Crystal, System, Functional, Remark, Arrhenius activation energy for product desorption into the gas phase at 250 °C [eV], log10 of the prefactor of desorption of the gaseous product in s⁻¹ at 250 °C, log10 of the desorption rate constant of the gaseous product in s⁻¹ at 250 °C
"methylated a-SiO2 representing SiOCH, with surface densities of 2.8 nm⁻² for Si-CH3 and 1.4 nm⁻² for OH", "reaction O-H* + MoF6 → O-MoF5* + HF, supercell area 1.45 nm², p_gas = 10 Pa", transition-state theory on r²SCAN+rVV10, not checked against measurements; one patch of a glass that a learned potential made; the slab may have a lower form, 0.28, 15.3, 12.6